DFT results

crystal; space group; case; theory; density of states N(E) averaged over approximately EF ± 0.4 eV [states/eV per atom]
monoclinic WTa5N6; C2/m, no. 12; on the lattice of WMo5N6; DFT-PBE; 0.290